Task: estimate the r²SCAN+rVV10 result for C16H12CdN2O8 [P2/c].
Answer: energy above hull (E_hull) 219 meV/atom, atomization energy per atom 5.18 eV/atom and D_calc 1.92 g/cc

Task: estimate the r²SCAN+rVV10 result for Tl2PbHgBr4 [C2/m].
Answer: mh* (∥ b) 0.32 m0, hole eff. mass (10° from a) 0.55 m0 and hole effective mass mh* at 10° from the (001) normal 1.9 m0

Task: estimate the r²SCAN + spin-orbit coupling result for ZrGeSeS3 [Cmc21].
Answer: valence-band spin splitting 21 meV, valence-band spin-splitting constant 0.23 eV Å and SOC-induced conduction-band spin splitting 0.00 meV

Q: What does r²SCAN give for tetragonal HfPd4Au3 [P4/mmm]?
A: The number of electrons in occupied 5d states per Hf atom is 2.8, the normalized first moment of the occupied Hf 5d projected density of states about EF is -3.31 eV, the number of electrons in occupied 4d states per Pd atom is 9.3, the normalized first moment of the occupied Pd 4d projected density of states about EF is -2.72 eV, the number of electrons in occupied 5d states per Au atom is 9.7 and the normalized first moment of the occupied Au 5d projected density of states about EF is -4.29 eV.

Q: What does r²SCAN give for rhombohedral Co2PdSn4 [R-3m]?
A: The maximum ρλ over the transport axes is 29.1 ×10⁻¹⁶ Ω m².

Task: estimate the r²SCAN result for monoclinic Co2NiPd8 [C2/m].
Answer: number of electrons in occupied 3d states per Co atom 7.5, normalized first moment of the occupied Co 3d projected density of states about EF -2.81 eV, number of electrons in occupied 3d states per Ni atom 8.7, normalized first moment of the occupied Ni 3d projected density of states about EF -1.87 eV, number of electrons in occupied 4d states per Pd atom 9.3 and normalized first moment of the occupied Pd 4d projected density of states about EF -2.86 eV

Q: What does r²SCAN give for orthorhombic Ca2ZnAl [Amm2]?
A: The stiffness coefficient c44 is 18.5 GPa, the stiffness coefficient c55 is 32.6 GPa and the stiffness coefficient c66 is 35.4 GPa.

Q: What does r²SCAN+rVV10 shifted to the HSE06 gap give for Rb4OSe [Fddd]?
A: The refractive index n (λ → ∞) is 1.81, the high-frequency relative permittivity is 3.26, the index of refraction n for 589 nm light is 1.89, the long-wavelength Δn is 0.020, the birefringence Δn at 589 nm is 0.033 and the energy at which direct absorption first reaches 1 per micrometre is 2.83 eV.

Q: What does r²SCAN give for Sr3Cu2In4 [C2/m]?
A: The reflectivity (450 nm) is 45 %, the reflectivity (550 nm) is 61 %, the reflectivity (633 nm) is 65 % and the reflectivity (650 nm) is 65 %.

Task: estimate the r²SCAN result for trigonal Sc3HfAl8 [P3m1].
Answer: electric field gradient Vzz at Hf -2.11 ×10²¹ V/m², EFG asymmetry (Hf) 0.00, unsigned quadrupole coupling constant (QCC) of Hf 172 MHz and highest pure quadrupole resonance frequency of hafnium 36.9 MHz

Q: What does r²SCAN+rVV10 give for Cs3Pb2CuCl9 [P-3m1]?
A: The first-neighbor distance r(Cu–Cl) is 2.43 Å, the first-neighbor distance r(Pb–Cl) is 2.79 Å and the first-neighbor distance r(Cs–Cl) is 3.77 Å.

Task: estimate the r²SCAN result for Mg8InSn4 [Pm-3m].
Answer: Fermi-level density of states g(EF) in the presence of SOC 0.27 per eV per atom

Task: estimate the r²SCAN+rVV10 result for rhombohedral Cs2K2HgBi2 [R-3m].
Answer: electron band mass 0.27 m0

Q: What does r²SCAN give for tetragonal Ti3NiGa2 [P4/mmm]?
A: The number of electrons in occupied 3d states per Ti atom is 3.0, the normalized first moment of the occupied Ti 3d projected density of states about EF is -1.67 eV, the number of electrons in occupied 3d states per Ni atom is 8.8, the normalized first moment of the occupied Ni 3d projected density of states about EF is -2.44 eV, the number of electrons in occupied 4s states per Ga atom is 1.1 and the normalized first moment of the occupied Ga 4s projected density of states about EF is -6.95 eV.

Q: What does r²SCAN+rVV10 give for orthorhombic Ba5Ga4Se10 [Fmm2]?
A: The hole mass parallel to the c-axis is 1.2 m0, the mh* (∥ b) is 1.5 m0 and the effective hole mass parallel to a is 21 m0.

Q: What does r²SCAN give for hexagonal Y5Sn3Se [P6_3/mcm]?
A: The stiffness coefficient c11 is 157 GPa, the stiffness coefficient c12 is 39.6 GPa, the stiffness coefficient c13 is 35.6 GPa, the stiffness coefficient c33 is 107 GPa and the stiffness coefficient c44 is 44.3 GPa.

Task: estimate the HSE result for monoclinic Na2Cu2ThS4 [C2/m].
Answer: theoretical lowest direct bandgap 1.84 eV, theoretical band gap in the presence of spin-orbit coupling 1.84 eV and theoretical SOC-corrected minimum direct gap 1.84 eV

Q: What does r²SCAN shifted to the HSE06 gap give for monoclinic BaVF7 [P2_1/m]?
A: The refractive index n (λ → ∞) is 1.71, the high-frequency relative permittivity is 2.93, the index of refraction n for 589 nm light is 1.75, the long-wavelength Δn is 0.017, the birefringence Δn at 589 nm is 0.018 and the Abbe's number is 29.

Q: What does r²SCAN give for monoclinic HfTaNiP [P2_1/m]?
A: The maximum ρλ over the transport axes is 26.1 ×10⁻¹⁶ Ω m².

Q: What does r²SCAN give for orthorhombic YZn2Al [Cmcm]?
A: The unscreened Drude ħω_p is 4.59 eV, the minimum principal-axis bare plasma energy ħω_p,min is 4.46 eV, the lowest plasmon frequency is 13.32 eV, the plasmonic quality factor −ε1/ε2 at 633 nm is 0.19, the αs (opaque sample) is 39 % and the visible light transmission (VLT) through a 10 nm film is 32 %.

Q: What does r²SCAN give for monoclinic Zn2InGa6 [C2/m]?
A: The ε2 at 3 eV excluding the intraband (Drude) term is 9.2 and the ε2 at 5 eV excluding the intraband (Drude) term is 2.1.

Q: What does r²SCAN+U give for ushkovite (MgFe2(PO4)2(OH)2·8H2O)?
A: The number of electrons in occupied 3d states per Fe atom is 5.6, the DOS-weighted average of E − E_VBM over occupied Fe 3d states is -5.68 eV, the number of electrons in occupied 1s states per H atom is 0.3, the DOS-weighted average of E − E_VBM over occupied H 1s states is -6.86 eV, the number of electrons in occupied 3p states per P atom is 1.0 and the DOS-weighted average of E − E_VBM over occupied P 3p states is -4.88 eV.

Q: What does r²SCAN give for orthorhombic YSc2Au4Si4 [Immm]?
A: The ε2 at 3 eV excluding the intraband (Drude) term is 18 and the ε2 at 5 eV excluding the intraband (Drude) term is 8.8.

Q: What does r²SCAN give for monoclinic Ag3AlSn [P2_1/m]?
A: The unscreened Drude ħω_p is 6.54 eV, the minimum principal-axis bare plasma energy ħω_p,min is 5.02 eV, the lowest plasmon frequency is 10.31 eV, the plasmonic quality factor −ε1/ε2 at 633 nm is 0.84, the αs (opaque sample) is 24 % and the visible light transmission (VLT) through a 10 nm film is 20 %.